Relaxed structures from a DFT study of the ligand transfer F* + Zn(C2H5)2 → C2H5* + ZnF(C2H5), which hands C2H5 to a top Zr atom (originally bonded to 6 F) on β-ZrF4(100)

They can include metastable forms and reference structures, such as a clean host or a free molecule. Learned potentials proposed many of the starting structures, and made any amorphous part.

A slab (C4F128H10ZnZr32), relaxed in r2SCAN+rVV10 with the first 54 atoms held:
175
Lattice="12.5928 0 0 3.1541 12.1914 0 0 0 30" pbc="T T F"
F 8.293 0.229 6.013
F 3.203 1.425 6
F 3.574 6.325 6.014
F 11.076 7.521 6
F 10.513 4.226 6.604
F 6.764 6.041 6.618
F 5.794 10.322 6.604
F 14.638 12.137 6.617
F 1.495 4.386 6.896
F 9.369 10.482 6.896
F 5.878 0.895 7.079
F 13.751 6.991 7.079
F 4.005 3.724 7.285
F 11.879 9.819 7.285
Zr 4.113 1.719 7.613
Zr 2.83 5.574 7.57
Zr 11.987 7.815 7.613
Zr 10.704 11.67 7.57
F 10.845 2.102 8.087
F 6.126 8.197 8.088
F 8.74 5.354 8.188
F 4.021 11.45 8.188
F 11.486 5.972 8.32
F 6.767 12.068 8.32
F 4.787 5.819 8.4
F 12.66 11.915 8.4
Zr 11.532 0.152 8.48
Zr 10.416 4.125 8.471
Zr 6.812 6.248 8.48
Zr 5.697 10.221 8.471
F 7.436 0.999 9.049
F 2.662 2.151 9
F 2.717 7.094 9.049
F 10.536 8.247 9.001
F 0.376 1.393 9.327
F 5.309 2.244 9.284
F 8.855 3.015 9.265
F 12.305 3.808 9.312
F 6.688 4.335 9.289
F 8.249 7.488 9.327
F 13.182 8.34 9.285
F 4.135 9.111 9.265
F 7.586 9.904 9.312
F 14.561 10.431 9.289
F 2.225 4.56 9.396
F 10.1 10.656 9.396
F 10.72 0.757 10.428
Zr 7.088 2.545 10.386
Zr 1.327 2.974 10.4
F 10.132 5.055 10.414
F 6.001 6.853 10.428
Zr 2.369 8.641 10.386
Zr 9.201 9.069 10.4
F 5.413 11.15 10.414
F 6.184 0.964 11.441
F 3.125 3.349 11.442
F 14.091 7.046 11.431
F 9.71 7.295 11.449
F 1.833 1.196 11.454
F 8.641 1.642 11.495
F 8.034 4.052 11.457
F 3.924 7.741 11.492
F 10.964 9.452 11.503
F 13.501 9.587 11.549
F 3.315 10.148 11.46
F 8.683 10.738 11.544
F 12.278 2.456 11.566
F 5.634 3.474 11.568
F 13.393 4.625 11.559
F 7.558 8.559 11.561
Zr 9.382 5.386 12.339
F 7.503 6.197 12.347
Zr 4.663 11.485 12.345
F 12.206 0.089 12.364
Zr 10.608 1.464 12.374
F 10.293 3.487 12.398
Zr 5.889 7.561 12.364
F 5.576 9.586 12.398
F 5.105 5.69 12.759
F 11.389 5.687 12.753
F 6.671 11.783 12.782
F 12.956 11.783 12.755
F 2.703 5.221 13.076
F 12.483 7.887 13.094
F 4.583 1.801 13.22
Zr 4.287 3.824 13.155
Zr 13.397 5.996 13.154
Zr 12.179 9.912 13.169
F 10.556 11.262 13.182
Zr 8.679 12.089 13.173
F 6.935 1.312 13.881
F 2.541 2.899 13.868
F 1.492 0.631 13.968
F 9.322 1.791 14
F 8.6 4.337 14.016
F 9.397 6.747 13.96
F 2.173 7.35 13.995
F 4.572 7.885 13.982
F 8.367 10.087 14.003
F 3.893 10.416 14.021
F 11.841 1.854 14.089
F 6.2 3.692 14.085
F 13.058 4.121 14.109
F 7.079 7.925 14.08
F 10.584 8.915 14.084
F 14.087 9.729 14.073
F 4.99 0.134 15.108
Zr 1.018 2.323 15.12
Zr 7.782 2.725 15.108
F 4.098 4.582 15.099
F 12.689 6.373 15.08
Zr 8.854 8.393 15.117
Zr 3.103 8.813 15.127
F 12.063 10.717 15.122
F 2.853 1.553 15.93
F 9.554 3.189 16.115
F 4.854 9.264 16.149
F 8.195 0.93 16.198
F 6.032 2.181 16.162
F 8.1 6.728 16.197
F 3.509 7.028 16.207
F 9.758 9.982 16.232
F 1.89 3.839 16.311
F 10.46 7.566 16.279
F 13.949 8.328 16.262
F 0.456 0.725 16.362
F 12.133 3.021 16.433
F 7.338 4.201 16.545
F 7.447 9.095 16.455
F 15.247 10.39 16.457
Zr 12.365 7.223 17.043
Zr 11.206 11.225 17.019
F 6.737 11.411 17.017
Zr 4.463 1.107 17.15
Zr 3.347 5.127 17.07
F 11.475 5.346 17.108
F 5.4 5.727 17.224
F 13.279 11.794 17.209
F 4.172 3.258 17.396
F 14.068 6.037 17.388
F 11.965 9.316 17.382
F 9.321 12.072 17.422
Zr 10.707 3.536 17.905
Zr 7.324 5.749 17.888
Zr 6.028 9.623 17.937
Zr 15.205 11.847 17.895
F 9.249 5.162 18.182
F 4.498 11.146 18.236
F 11.588 1.56 18.402
F 7.024 7.66 18.448
F 3.199 1.161 18.572
H 6.146 2.219 18.59
F 9.157 2.595 18.603
F 4.603 8.583 18.675
F 3.44 5.278 18.938
F 12.168 7.196 18.91
F 11.33 11.419 18.906
H 5.522 0.712 19.425
F 7.024 10.223 19.43
F 11.586 4.037 19.492
F 6.907 4.956 19.546
F 14.711 11.094 19.54
C 5.906 1.731 19.551
H 4.043 2.802 20.034
Zn 7.683 1.409 20.357
C 5.015 2.566 20.469
H 5.491 3.506 20.74
H 10.112 1.157 20.758
C 9.251 1.079 21.432
H 4.825 2.017 21.393
H 12.329 11.087 21.433
C 12.416 11.913 22.142
H 9.365 1.891 22.157
H 13.343 11.76 22.703
H 11.591 11.821 22.852

A slab (C4F128H10ZnZr32), relaxed in r2SCAN+rVV10 with the first 54 atoms held:
175
Lattice="12.5928 0 0 3.1541 12.1914 0 0 0 30" pbc="T T F"
F 8.293 0.229 6.013
F 3.203 1.425 6
F 3.574 6.325 6.014
F 11.076 7.521 6
F 10.513 4.226 6.604
F 6.764 6.041 6.618
F 5.794 10.322 6.604
F 14.638 12.137 6.617
F 1.495 4.386 6.896
F 9.369 10.482 6.896
F 5.878 0.895 7.079
F 13.751 6.991 7.079
F 4.005 3.724 7.285
F 11.879 9.819 7.285
Zr 4.113 1.719 7.613
Zr 2.83 5.574 7.57
Zr 11.987 7.815 7.613
Zr 10.704 11.67 7.57
F 10.845 2.102 8.087
F 6.126 8.197 8.088
F 8.74 5.354 8.188
F 4.021 11.45 8.188
F 11.486 5.972 8.32
F 6.767 12.068 8.32
F 4.787 5.819 8.4
F 12.66 11.915 8.4
Zr 11.532 0.152 8.48
Zr 10.416 4.125 8.471
Zr 6.812 6.248 8.48
Zr 5.697 10.221 8.471
F 7.436 0.999 9.049
F 2.662 2.151 9
F 2.717 7.094 9.049
F 10.536 8.247 9.001
F 0.376 1.393 9.327
F 5.309 2.244 9.284
F 8.855 3.015 9.265
F 12.305 3.808 9.312
F 6.688 4.335 9.289
F 8.249 7.488 9.327
F 13.182 8.34 9.285
F 4.135 9.111 9.265
F 7.586 9.904 9.312
F 14.561 10.431 9.289
F 2.225 4.56 9.396
F 10.1 10.656 9.396
F 10.72 0.757 10.428
Zr 7.088 2.545 10.386
Zr 1.327 2.974 10.4
F 10.132 5.055 10.414
F 6.001 6.853 10.428
Zr 2.369 8.641 10.386
Zr 9.201 9.069 10.4
F 5.413 11.15 10.414
F 6.187 0.968 11.439
F 3.127 3.335 11.435
F 14.092 7.049 11.434
F 1.827 1.196 11.456
F 8.647 1.649 11.5
F 8.035 4.054 11.455
F 9.711 7.296 11.453
F 3.925 7.744 11.492
F 10.965 9.453 11.504
F 13.497 9.593 11.541
F 3.314 10.15 11.461
F 8.691 10.736 11.546
F 12.275 2.455 11.564
F 5.636 3.48 11.568
F 13.381 4.623 11.557
F 7.557 8.56 11.562
Zr 9.382 5.386 12.338
F 7.506 6.201 12.345
Zr 4.665 11.487 12.344
F 12.206 0.09 12.373
Zr 10.614 1.466 12.38
F 10.297 3.49 12.407
Zr 5.889 7.564 12.363
F 5.575 9.587 12.402
F 5.112 5.695 12.753
F 11.388 5.688 12.756
F 6.673 11.784 12.768
F 12.952 11.785 12.757
F 2.705 5.224 13.02
Zr 4.286 3.831 13.146
F 12.496 7.887 13.093
F 4.587 1.805 13.221
Zr 13.397 5.991 13.155
Zr 12.178 9.91 13.163
F 10.551 11.252 13.204
Zr 8.675 12.09 13.183
F 6.948 1.32 13.857
F 2.552 2.91 13.872
F 1.509 0.632 13.976
F 9.34 1.795 14.011
F 8.584 4.332 14.012
F 9.391 6.741 13.966
F 2.172 7.319 14.028
F 4.561 7.891 13.978
F 14.103 9.719 14.048
F 8.362 10.058 13.985
F 3.892 10.429 14.02
F 11.87 1.86 14.096
F 6.179 3.698 14.101
F 13.084 4.128 14.128
F 7.067 7.917 14.09
F 10.591 8.897 14.084
F 4.993 0.093 15.098
Zr 1.053 2.315 15.138
Zr 7.774 2.717 15.1
F 4.066 4.667 15.061
F 12.655 6.374 15.078
Zr 8.853 8.396 15.11
Zr 3.099 8.823 15.12
F 12.087 10.699 15.119
F 2.913 1.553 15.92
F 6.035 2.141 16.131
F 9.542 3.213 16.125
F 4.868 9.304 16.126
F 8.225 0.937 16.189
F 8.075 6.716 16.187
F 3.509 7.083 16.235
F 13.927 8.338 16.243
F 9.77 9.967 16.213
F 1.904 3.832 16.331
F 10.434 7.55 16.294
F 0.501 0.723 16.395
F 12.141 3.011 16.44
F 7.451 9.101 16.476
F 15.248 10.387 16.464
F 7.311 4.183 16.553
Zr 3.349 5.16 17.044
Zr 12.353 7.225 17.032
Zr 11.218 11.224 17.006
F 11.46 5.337 17.12
F 5.407 5.79 17.185
F 6.769 11.436 17.186
F 13.299 11.799 17.193
Zr 4.473 1.15 17.258
F 4.245 3.341 17.301
F 14.063 6.045 17.372
F 11.956 9.303 17.382
F 9.357 12.058 17.369
Zr 10.705 3.526 17.899
Zr 7.316 5.749 17.86
Zr 6.004 9.588 17.939
Zr 15.208 11.851 17.896
F 9.222 5.154 18.207
F 4.482 11.103 18.26
F 11.58 1.565 18.407
H 6.493 1.878 18.395
F 3.05 1.421 18.515
F 7.042 7.641 18.472
F 9.144 2.587 18.61
F 4.575 8.501 18.599
F 3.467 5.266 18.919
F 12.173 7.183 18.903
F 11.364 11.414 18.885
C 5.867 1.896 19.293
H 5.141 2.707 19.317
H 7.881 12.142 19.28
F 11.533 4.038 19.513
F 6.82 4.847 19.478
F 6.87 10.105 19.545
F 14.713 11.137 19.559
C 5.414 0.569 19.888
H 9.403 12.096 20.104
Zn 7.346 2.622 20.426
H 4.844 0.746 20.799
H 10.229 1.696 20.951
H 9.172 3.991 21.347
C 8.707 3.069 21.714
C 9.764 1.977 21.898
H 9.339 1.068 22.327
H 10.567 2.308 22.563
H 8.241 3.321 22.671
